Computed values

Within DFT (PBEsol), a neutral vacant Ag site (Va$_{Ag}$) in SrAgVO$_4$ [P2$_1$/m] (28-atom cell) is found to have a mean outward shift of the defect site's first shell of neighbours of 0.221 Å and a largest shift of a host atom of 0.408 Å.
Ge-site Pb (Pb$_{Ge}$) in HfTaGe [I4/mmm] (1 in 10) was studied in r2SCAN+rVV10, where its density of states within about 0.4 eV of the Fermi level equals 0.420 states/eV per atom.
Si-site In (In$_{Si}$) in Ir$_2$Ni$_4$GaSi [P$\bar{4}$m2] (1 in 4) was studied in r2SCAN+rVV10, where its density of states within about 0.4 eV of the Fermi level equals 0.722 states/eV per atom, its spin polarisation near the Fermi level equals -49.14 %, its net spin moment of the cell equals 11.03 μB and its largest spin moment on one atom equals 0.877 μB.
Ag-site Ir (Ir$_{Ag}$) in monoclinic Ag$_2$CO$_3$ (25% Ir) was studied in DFT (PBEsol) (remark: doubtful: the moment doesn't fit the electron count, so bands are partly filled on this k-mesh), where its net spin moment of the cell equals 0.584 μB and its largest spin moment on one atom equals 0.356 μB.